{"formula": "Fe/1H-MoS₂ free-standing monolayer with one S2 double vacancy, both S atoms of a column removed (one Fe atom)", "case": "relaxed adsorption geometry", "xc": "r²SCAN+rVV10", "Bader partial charge of iron [e]": 0.44, "atomic moment of iron by Hirshfeld analysis [Bohr magnetons]": 3.02, "total magnetic moment [Bohr magnetons]": 2, "d_min(Fe–Mo) [angstrom]": 2.47}
{"formula": "nickel monoaluminide (NiAl)", "sg": "Pm3̄m", "case": "Fe diffusing by the vacancy mechanism, replacing nickel, with a nickel-site vacancy as its partner", "xc": "DFT (r2SCAN)", "net atomic charge of Fe from Bader analysis, lowest-energy state [e]": -2.11, "Fe magnetic moment in the lowest-energy configuration [Bohr magnetons]": 1.45, "defect-induced volume change upon relaxation, lowest-energy state [Å3]": -2.2, "closest Fe-Al contact in the lowest-energy structure [angstrom]": 2.47, "closest Fe-Ni contact in the lowest-energy structure [angstrom]": 2.87}
{"formula": "TiSi2", "sg": "Fddd", "case": "Fe on Si's site", "xc": "DFT (r2SCAN)", "partial charge on iron from Bader analysis [e]": -0.10, "magnetic moment on the Fe atom [Bohr magnetons]": 2.71, "defect relaxation volume [Å3]": 2.3, "d_min(Fe-Si) [angstrom]": 2.53, "d_min(Fe-Ti) [angstrom]": 2.58}